Calculated properties

Task: estimate the rSCAN result for a sheet of SnPtS2Se2.
Answer: conduction band minimum below the vacuum level 4.90 eV

Q: What does DFT-PBE give for an isolated sheet of SnS2 (under an in-plane biaxial strain of +1%)?
A: The conduction band minimum below the vacuum level is 5.28 eV.

Q: What does DFT-HSE06 give for an isolated sheet of ScAsSe2Te (keeping the ScSbSe2Te lattice) (remark: doubtful)?
A: The conduction band minimum below the vacuum level is 5.28 eV.

Q: What does PBE+rVV10L give for an isolated sheet of Ti2Se3S (under an in-plane biaxial strain of +3%)?
A: The conduction band minimum below the vacuum level is 5.70 eV.

Q: What does rev-vdW-DF2 give for an isolated sheet of ZrS2?
A: The conduction band minimum below the vacuum level is 5.50 eV.

Task: estimate the SCAN result for an isolated sheet of BiI3.
Answer: conduction band minimum below the vacuum level 4.09 eV

Q: What does DFT-PBE give for an isolated sheet of GaTe (ΔL/L_0 = +6% along the in-plane direction orthogonal to a shortest lattice vector, other dimensions clamped)?
A: The conduction band minimum below the vacuum level is 4.28 eV.

Q: What does DFT-r2SCAN give for an isolated sheet of PtO2?
A: The conduction band minimum below the vacuum level is 5.31 eV.

Task: estimate the DFT-r2SCAN result for an isolated sheet of W2S3Se (in-plane uniaxial ε = -0.5%, ⊥ shortest lattice translation) (remark: doubtful).
Answer: conduction band minimum below the vacuum level 3.48 eV

Q: What does rSCAN give for an isolated sheet of WMoTe4?
A: The conduction band minimum below the vacuum level is 3.68 eV.

Task: estimate the DFT-PBE result for a sheet of TlGaTe2 (-1.5% uniaxial strain in its plane, at right angles to a shortest lattice vector) (remark: doubtful).
Answer: conduction band minimum below the vacuum level 4.02 eV

Task: estimate the DFT-PBEsol result for an isolated sheet of GeBi2Te4.
Answer: conduction band minimum below the vacuum level 4.25 eV